DFT results

180° (100) wall between ferroelectric domains of Pca21 orthorhombic ZrO₂, with the tetragonal pattern kept and the polar layers in register, at +1% biaxial strain across the polar axis by HSE06 on r2SCAN+rVV10 geometries (remark: not checked against measurements) -> wall energy 141.6 mJ/m², barrier for the whole wall to move one step (with oxygen staying in its cation tetrahedron) 80.0 mJ/m²
180° (100) wall between ferroelectric domains of Pca21 orthorhombic Hf₀.₅Zr₀.₅O₂, with the tetragonal pattern kept and the polar layers in register, cations ordered in planes that alternate along b by r2SCAN+rVV10 (remark: not checked against measurements) -> wall energy 246.7 mJ/m², barrier for the whole wall to move one step (with oxygen staying in its cation tetrahedron) 90.9 mJ/m², change in polarization across the wall (with oxygen staying in its cation tetrahedron) 108.1 μC/cm², expansion across the wall 2 pm
180° (110) wall between ferroelectric domains of Pca21 orthorhombic HfO₂, with the tetragonal pattern reversed and the polar layers in register by LDA on r2SCAN+rVV10 geometries (remark: not checked against measurements) -> wall energy 165.3 mJ/m², barrier for the whole wall to move one step (with oxygen staying in its cation tetrahedron) 644.9 mJ/m²